First-principles data

r2SCAN meta-GGA run on orthorhombic Na2SrOsO5 in Immm finished: hole mass (along a) = 2.3 m_e, hole mass (along b) = 6.2 m_e, hole mass (along c) = 9.6 m_e
r2SCAN+U run on double perovskite NiMnSc2O6 finished: electrons per atom (filled shells, Ni 3d) = 8.2, band centre from the valence band top (filled shells, Ni 3d) = -2.77 eV, electrons per atom (filled shells, Mn 3d) = 4.8, band centre from the valence band top (filled shells, Mn 3d) = -4.16 eV, electrons per atom (filled shells, Sc 3d) = 1.2, band centre from the valence band top (filled shells, Sc 3d) = -3.28 eV
r2SCAN meta-GGA run on orthorhombic CaZnGa in Pnma finished: mean Bader charge (Ca) = 1.35 e, mean Bader charge (Zn) = -0.53 e, mean Bader charge (Ga) = -0.82 e
r2SCAN+rVV10 run on monoclinic Ni3Te2 in C2/m finished: interband ε2 (0.5 eV) = 47, interband ε2 (0.75 eV) = 42, interband ε2 (1 eV) = 31, interband ε2 (1.25 eV) = 17, interband ε2 (1.5 eV) = 7.6, interband ε2 (2 eV) = 10